First-principles data

Task: estimate the r2SCAN result for an O atom (bonded to 1 In and 2 Ga; 3.59 Å from the defect) at an O vacancy holding one H (charge -1; as H on metal; the missing O was bonded to 1 In and 2 Ga; nearest metals Ga at 1.8 Å, Ga at 2.0 Å, In at 2.5 Å, Zn at 3.3 Å and Ga at 3.4 Å) in amorphous In-Ga-Zn oxide (In:Ga:Zn = 1:4:1) (remark: not checked against measurements; a learned potential made the glass; it may ionize in a larger cell; metals trap two of the electrons, and in HSE06 such forms are almost never as stable as charge +1; without the cell's charged background, about 0.2 eV higher per unit of positive charge; with the core hole its sign may differ).
Answer: O 1s binding energy shift in the initial-state approximation, relative to the O mean in the pristine film -0.04 eV and initial-state oxygen 1s core-electron binding energy minus that of the same atom without the defect 0.00 eV

Q: What does DD-r2SCAN give for Os substituting for Ga in alpha-gallium nitride (energetically preferred configuration in each charge state) (remark: not checked against measurements)?
A: The lowest diagonal component of the elastic dipole tensor in its principal axes, for charge state +2 and a Fermi level at the valence band edge (positive if it swells the crystal) is 0.8 eV, the intermediate principal component of the defect elastic dipole in charge state +2, Fermi energy at the valence-band maximum, positive for a defect that expands the host is 9.0 eV and the largest eigenvalue of the defect force-dipole tensor at charge +2, with the Fermi level at the valence band edge (positive when the defect expands the lattice) is 9.9 eV.

Task: estimate the BEEF-vdW on rev-vdW-DF2 geometries result for an ordered monolayer of the phosphonic acid C6H7O3P (R-PO(OH)2 → RPO3* + H2, R = phenyl) on pristine NiAl(110) (3.46 molecules/nm², 2 per cell) (remark: this kind of calculation missed its lab check; such changes were mostly too negative; the molecules pull a cation off the surface, and may etch it).
Answer: work function difference (coated minus uncoated) -1.76 eV

Task: estimate the DD-r2SCAN result for a complex of Bi on a lattice site and the H interstitial in alpha-germanium (energetically preferred configuration in each charge state).
Answer: lowest principal value of the force dipole tensor at defect charge q = 0 (positive when it dilates the crystal) 8.0 eV, middle principal value of the elastic dipole tensor Pij at q = 0 (positive = expands the crystal) 8.0 eV and highest principal component of the elastic dipole tensor, P_max (charge state 0, positive for expansion of the host) 11.0 eV

Q: What does r2SCAN on HSE06 geometries give for the Ag interstitial in monoclinic hafnium oxide (charge +2, spin 1/2, about Ci symmetry, nucleus: Hf with 7 O at 2.03 to 2.25 Å and 1 Ag at 2.59 Å, 2.59 Å from the atom with the most spin, mean of 2 alike) (remark: hardly checked against measurements for such a metal; the isotropic part lacks core polarization)?
A: The ¹⁷⁷Hf isotropic hyperfine parameter a_iso is -8.31 MHz and the dipolar ¹⁷⁷Hf hyperfine coupling constant T (A∥ = a_iso + 2T) is -0.49 MHz.

Q: What does r2SCAN give for Rh substituting for Hf in HfZrO4 (HZO) in Pc (spin state with total moment 1 μB for defect charge -2 and 0 μB for defect charge -3, metastable form of the defect at charge -2) (remark: the host also self-traps holes; from an extrapolated curve; such barriers missed their lab check, and real ones can be far lower)?
A: The classical barrier to hole trapping by the defect in charge state -3, from configuration-coordinate curves is 0.73 eV.

Q: What does r2SCAN+rVV10 on r2SCAN geometries give for an extra Tl atom in porous OSG (SiCOH) with CH3:Si = 2:3 (charge state +1, averaged over cells) (remark: not checked against measurements; the glass is a bond-switching model; a saddle is unconfirmed)?
A: The Em for migration 10 Å away from the lowest-energy site is 0.51 eV.

Task: estimate the r2SCAN result for Si diffusion along the Σ13 (510)[001] symmetric tilt grain boundary in bcc W (remark: this method missed its lab check).
Answer: ΔE_sub of Si relative to the most stable Si state there 0.58 eV, excess energy of the Si_W–V_W defect complex over the most favorable Si state there 1.60 eV and Si interstitial(cy) energy relative to the Si ground-state configuration there 0.00 eV

Q: What does B2GP-PLYP-D3(BJ)//ωB97X-D3(BJ) give for the gas-phase dissociative electron attachment e⁻ + AsCl2(NiPr2) → AsCl2 + NiPr2⁻ (remark: not checked against measurements)?
A: The thermochemical threshold at 0 K is 1.87 eV.

Task: estimate the RPBE//rev-vdW-DF2 result for the reaction MoF6* + Si* → MoF5* + SiF* on Mo/Si-terminated tetragonal MoSi2(110) (remark: this method puts whole depositions too far uphill).
Answer: ΔrE for separately adsorbed species -1.56 eV

Q: What does r2SCAN give for Cl on O's site in amorphous In-Zn oxide (In:Zn = 1:5) (at an O site originally bonded to Zn at 1.98 Å, Zn at 2.01 Å, In at 2.16 Å, In at 2.23 Å) (remark: a learned potential made the glass; not checked against measurements; one site in one model; may include the glass's own relaxation)?
A: The Fermi level, counted upwards from the conduction band minimum, at which the ion takes two electrons and parts into a neutral O vacancy and a distant ion (charge +1) is 1.11 eV.

Task: estimate the r2SCAN result for an O atom (bonded to 1 In and 2 Ga; 2.53 Å from the defect) at interstitial H (charge -1; as H on metal; nearest metals Ga at 1.6 Å, In at 2.5 Å, In at 2.8 Å, In at 3.0 Å and Ga at 3.2 Å) in amorphous In-Ga-O with In:Ga = 2:1 (remark: such values missed their lab check; a learned potential made the glass; usually not the lowest form at this charge; the sign means little, as η is near 1).
Answer: ¹⁷O quadrupole coupling constant (C_Q) -5.36 MHz and quadrupole asymmetry parameter η 0.96

Task: estimate the HSE06 ΔSCF result for a Hf atom (bonded to 5 O at 2.03 to 2.22 Å and 1 N at 2.34 Å; bonded to the added N; 0.4 Å into the amorphous HfO2 from the interface) at an O vacancy with added N (charge +1; 0.2 Å into the amorphous HfO2 from the interface) in a stack of all-amorphous HfO2-on-InGaZn4O7 stack (remark: atoms' shifts narrowly missed their lab check; one small model of the interface; the frozen core made Hf's shifts 21% too large in test molecules).
Answer: Hf 4f core-level shift (CLS) referenced to the same atom in the defect-free cell 0.14 eV

Q: What does r2SCAN give for a complex of Si substituting for Ge and Y substituting for Ge in quartz-type germanium dioxide (charge state -1)?
A: The net atomic charge from Bader analysis for one O atom 0.8 Å from the center of the defect is -1.54 e, the net atomic charge from Bader analysis for one O atom 2.3 Å from the center of the defect is -1.44 e, the net atomic charge from Bader analysis for one O atom 2.5 Å from the center of the defect is -1.29 e, the net atomic charge from Bader analysis for one O atom 2.7 Å from the center of the defect is -1.45 e, the net atomic charge from Bader analysis for one O atom 3.0 Å from the center of the defect is -1.43 e and the net atomic charge from Bader analysis for one O atom 3.3 Å from the center of the defect is -1.29 e.

Q: What does DD-PBE0 on HSE06 geometries give for Nb on Zr's site next to a vacancy of O in monoclinic ZrO2 in P21/c (charge 0, spin 1/2, on the O site with 4 Zr at a mean 2.21 Å, about C1 symmetry, nucleus: Zr with 6 O at 2.07 to 2.22 Å, 3.39 Å from the atom with the most spin)?
A: The spin density integrated over the atom's Voronoi cell is -0.007 electrons.

Q: What does r2SCAN give for a vacancy of Al next to interstitial H in wurtzite AlN in P63mc (charge -1, C1 but nearly Cs symmetry, local vibrational mode: the 3rd highest of 3, a bend or wag of H across its bond to N)?
A: The harmonic vibrational frequency is 953 1/cm and the harmonic vibrational frequency with one ¹⁴N atom 1.03 Å from the defect's H replaced by ¹⁵N is 949 1/cm.

Task: estimate the PBEsol result for the band of the Ir-H stretch of IrH bonded to 9 Ir (one mode per cell) at the reacting site before the step Cl* + H* → HCl (earlier: HCl dissociates at a bond to H) on bare (111)-oriented Ir (A_cell = 1.0 nm²) (remark: not checked against measurements).
Answer: IIR per cell (E ⊥ surface) 0.2 km/mol

Task: estimate the r2SCAN result for an O atom (bonded to 3 In; 3.07 Å from the defect) at an O vacancy holding one H (charge -1; as H on metal; the missing O was bonded to 1 In and 2 Zn; nearest metals Zn at 1.8 Å, In at 2.4 Å, Zn at 2.4 Å, In at 3.4 Å and Zn at 3.7 Å) in amorphous In-Zn-O with In:Zn = 1:1 (remark: not checked against measurements; a learned potential made the glass; it may ionize in a larger cell; metals trap two of the electrons, and in HSE06 such forms are almost never as stable as charge +1; without the cell's charged background, about 0.2 eV higher per unit of positive charge; with the core hole its sign may differ).
Answer: O 1s binding energy shift in the initial-state approximation, relative to the O mean in the pristine film -0.28 eV and initial-state oxygen 1s core-electron binding energy minus that of the same atom without the defect -0.05 eV

Q: What does r2SCAN give for the (0001) surface of BeO in P63mc (wurtzite structure, 21.9 Å slab, relaxed in the 1×1 cell, cut between atomic planes 1.65 Å apart, with Be outermost on one side and O on the other, on the side cut with O outermost, for the Be atom 0.32 Å below the outermost atom) (remark: may depend on the slab's thickness)?
A: The vertical shift from the bulk lattice site (positive towards the vacuum) is 0.13 Å, the displacement parallel to the surface from the ideal bulk site is 0.00 Å, the QTAIM atomic charge is 1.73 e, the closest Be-O contact is 1.588 Å and the local magnetic moment is 0.02 μ_B.

Task: estimate the HSE06 on r2SCAN geometries result for an O atom (bonded to 3 In and 1 Ga at 1.86 to 2.35 Å) in amorphous oxide with a metal composition of In:Ga:Zn = 2:1:2 (no defects, quench #5) (remark: such values missed their lab check; a learned potential made the glass; the sign means little, as η is near 1).
Answer: ¹⁷O quadrupole coupling constant (C_Q) -2.29 MHz

Q: What does r2SCAN on r2SCAN+rVV10 geometries give for the reaction S-S + H2O → S-OH + H-S of one molecule with one S-S bond in amorphous-phase GeS2 (at a representative 2.05 Å bond whose attacked S binds 1 S and 1 Ge and whose leaving S binds 1 S and 1 Ge at 101° to the bond) (remark: not checked against measurements; a learned potential made the glass)?
A: The pre-reaction complex (PRC) formation energy from the free gas molecule and the empty glass host is -0.19 eV.

Task: estimate the r2SCAN+rVV10 result for a Zn atom (bonded to 2 C, and to 2 Ru of the surface) of intact adsorbed ZnMe2 on bare Ru(0001) (coverage 0.99 per nm²) (remark: at best metastable, as a reacted form is lower).
Answer: internuclear distance of the zinc-carbon bond 1.98 Å, adsorbate–surface Zn–Ru bond length 2.51 Å and vertical offset Δz from the highest non-H atom of the pre-adsorption surface 2.1 Å

Q: What does r2SCAN ΔSCF on r2SCAN+rVV10 geometries give for an O atom (in CO; bonded to C; O-C 1.14 Å) of the adsorbed product of the step Co(C5H5)(CO)* → Co(C5H5)* + CO* (earlier: CoCp(CO)2 dissociates at its bond to CO) on adsorbate-free Al (111) facet (θ = 0.91 nm⁻²) (remark: its lab check passed, but had no case like this; the product may have lower forms)?
A: The O 1s core-level binding energy relative to EF (calibrated against one experimental peak) is 532.70 eV.

Task: estimate the r2SCAN+rVV10//rev-vdW-DF2 result for Ru(OH) on the Al/Ru-terminated (110) surface of RuAl (remark: the same calculation in rev-vdW-DF2 missed its lab check; the slab's lower magnetic state isn't used).
Answer: energy of formation from Ru(s), H2O(g) and H2(g) 0.68 eV